crystal & space group & system & method & remark & result \\
\hline
HfTi2SSe5 & P3m1 & - & rev-vdW-DF2 & - & mean density of states in a window of roughly ±0.2 eV centred on EF 0.267 states/eV per atom \\
Pt3Co4Ni & Pm & - & DFT (PBEsol) & doubtful & mean density of states in a window of roughly ±0.2 eV centred on EF 1.039 states/eV per atom \\
TiSnS2Se2 & C2/m & +0.8% biaxial strain in the (100) plane & hybrid DFT (HSE06) & - & mean density of states in a window of roughly ±0.2 eV centred on EF 0.113 states/eV per atom \\
HfMnPd6 & P4/mmm & - & DFT-LDA & - & mean density of states in a window of roughly ±0.2 eV centred on EF 0.640 states/eV per atom; spin polarization P close to the Fermi level 25.48 %; G_Hill 84.52 GPa; isotropic Young's modulus in the Voigt–Reuss–Hill (VRH) scheme 223.6 GPa; C11 278.2 GPa; C12 175.0 GPa \\
Au2CdGeTe4 & I-42m & - & DFT (r2SCAN) & - & mean density of states in a window of roughly ±0.2 eV centred on EF 0.074 states/eV per atom \\
Ru4Co5Ni & P-6m2 & - & MS-B86bl & - & mean density of states in a window of roughly ±0.2 eV centred on EF 0.892 states/eV per atom; spin polarization P close to the Fermi level -14.42 %; largest on-site spin moment 1.829 μB \\
Au3Mg4 & I4/mmm & - & DFT-LDA & - & mean density of states in a window of roughly ±0.2 eV centred on EF 0.308 states/eV per atom \\
SrIr2P2 & I4/mmm & -1.5% [110] uniaxial strain & SG4 & - & mean density of states in a window of roughly ±0.2 eV centred on EF 0.381 states/eV per atom; total energy per atom referenced to zero strain 3.959 meV atom⁻¹; applied uniaxial stress (σ > 0 for tension) -4.794 GPa \\